Calculated properties

Y6ScAlN8 (space group P2/m)
functional: r2SCAN
remark: doubtful
m<sub>e</sub>*: 0.25 m₀

Sn<sub>2</sub>SeTe (space group Pmn2<sub>1</sub>), uniaxial strain ∥ [100]: +2.4%
functional: LDA
m<sub>e</sub>*: 0.22 m₀

Ba<sub>6</sub>Mo<sub>2</sub>N<sub>6</sub>O (space group R-3)
functional: MS-PBEl
m<sub>e</sub>*: 1.31 m₀

HgPb<sub>4</sub>SSe<sub>4</sub> (space group R3m)
functional: PBEsol
m<sub>e</sub>*: 0.13 m₀